Computed values

gas-phase reaction Zn(SH)2 → Zn(SH) + SH
functional: r2SCAN-D4//PBE0-D3(BJ)
remark: not checked against measurements
bond dissociation enthalpy at 298 K: 344.5 kJ/mol